Computed values

compound, space group, case, functional, E(ε) − E(0) [meV atom⁻¹], average in-plane stress (tensile positive) [GPa]
MnFeNi6, P4/mmm, +2.4% biaxial strain in the (001) plane, PET-OMat-S (machine-learned potential), 8.121, 4.574
Ge1 N3 O2 Y3, "Fmm2, #42", -0.75% biaxial strain in the (001) plane, CHGNet 0.3.0 (machine-learned potential), 0.909, -1.501